{"formula": "Ag3Zn4Al4", "sg": "P-1", "case": "(100) surface, 4.7 Å film", "xc": "DFT-r2SCAN", "mean NN distance [angstrom]": 2.547, "extent of the slab's atomic coordinates along the surface normal [angstrom]": 3.732, "minimum interatomic distance [angstrom]": 2.521}
{"formula": "SrAgZn2In", "sg": "Imm2", "case": "(100) surface, 6.5 Å film", "xc": "DFT-r2SCAN", "mean NN distance [angstrom]": 2.761, "extent of the slab's atomic coordinates along the surface normal [angstrom]": 4.576, "minimum interatomic distance [angstrom]": 2.550}